First-principles data

According to r2SCAN meta-GGA, CsIr4Si4 (Cmmm) has a volume of 27.3 Å³ per atom.